DFT results

According to DFT (LDA), CuAu-ordered GaAlN2 in P-4m2 has a calculated band gap Eg of 3.0 eV.
According to TASK, La2SeF2Cl2 in R-3m (+2.4% uniaxial strain along [1-100]) has a calculated band gap Eg of 3.8 eV.
According to HSEsol, Hf2Sn in Cmmm (-1% biaxial strain in the (100) plane) has a calculated band gap Eg of 0.0 eV.
According to DFT-HSE06, AlS (aluminum monosulfide) in No. 58 has a calculated band gap Eg of 2.7 eV.
According to TASK, rock salt magnesium sulphide has a calculated band gap Eg of 5.0 eV.
At the r2SCAN+rVV10 level, Ta₃WCo₂ in No. 42 (+0.75% biaxial strain in the (001) plane) shows a calculated band gap Eg of 0.0 eV.
According to evGW0@r2SCAN, ordered Cd₀.₆Hg₀.₄Se in No. 160 has a calculated band gap Eg of 0.5 eV.
At the DFT-HSE06 level, Cu3AsS2Se2 in C2 (remark: doubtful) shows a calculated band gap Eg of 0.8 eV.
At the DFT-r2SCAN level, RhPt₃B₄ in No. 21 shows a calculated band gap Eg of 0.0 eV.
According to DFT-HSE06, K₂CaSnS₄ in No. 10 has a calculated band gap Eg of 1.6 eV.
According to DFT-HSE06, ordered Cd₀.₂₅Hg₀.₇₅Te in No. 160 (at 0.5 GPa) has a calculated band gap Eg of 0.2 eV.
At the RS-DDH level, K₂Mg₂SbBi in No. 99 shows a calculated band gap Eg of 1.4 eV.
According to DFT-HSE06, InGaNSb in R3m has a calculated band gap Eg of 0.0 eV.
According to DFT-r2SCAN, RuAl5 in P-62m has a calculated band gap Eg of 0.0 eV.
According to DFT-HSE06, HfZr₅C₃N₃ in No. 156 (on the lattice of HfNb5C3N3) has a calculated band gap Eg of 0.0 eV.
At the N12 level, AuSbSe2 in R-3m (on the lattice of AuIrSe2) shows a calculated band gap Eg of 0.0 eV.